HSE06 predicts that LiCdAlTe3 in C2221 has a calculated energy gap of 2.68 eV. r2SCAN+rVV10 predicts that Sc5Te7 in No. 11 has a shear modulus μ of 26 GPa and a tensile modulus of 64 GPa. r2SCAN gives MgB2O4 in No. 148 a calculated energy gap of 6.70 eV. HSE06 predicts that Lu6Ge4O17 in No. 13 has an E_form of -2.88 eV per atom. HSE06 gives HfSb2O5 in No. 60 a mean atomic volume of 15.8 A^3/atom. HSE06 gives Ca4Ge3SiB8O24 in No. 2 a calculated energy gap of 6.82 eV. r2SCAN gives GaAg6Ge in No. 187 an E_form of 0.08 eV per atom. RPBE gives Mo2TaB2(201) in No. 127 (slab: large) a RPBE adsorption energy of C of 1.89 eV, a RPBE adsorption energy of O of -1.45 eV and a RPBE adsorption energy of C relative to that of O of 3.34 eV. harmonic phonons (r2SCAN, with PBEsol+U's Born charges) predicts that Ba3LaRu2O9 in P63/mmc has a r2SCAN wavenumber of the lowest Γ-point optical phonon (negative when imaginary) of -45 cm-1, a max. phonon frequency at q = 0 (r2SCAN, without NAC) of 778 cm-1, a lowest cell-doubling phonon frequency (r2SCAN, negative if imaginary) of 3 cm-1, a largest-magnitude imaginary frequency in the r2SCAN phonon spectrum (shown as negative, 0 if none) of -45 cm-1 and a highest frequency in the r²SCAN phonon dispersion of 778 cm-1. r2SCAN gives IrAl3La2Ba6O15(110) in No. 36 a surface energy σ of 0.99 J/m^2. r2SCAN gives Li2ZnF4 in R-3 a net magnetization of 0.00 μB per atom. an independent-particle absorption spectrum (r2SCAN, shifted to HSE06's gap) gives Ca2CuAlO3S in P4/nmm (gap: HSE06, wavelength: 589, thickness: 500) a calculated blueshift of the optical absorption onset from the electronic band gap of 0.03 eV, a real refractive index (589 nm) of 2.21 and a Δn at 589 nm of 0.040.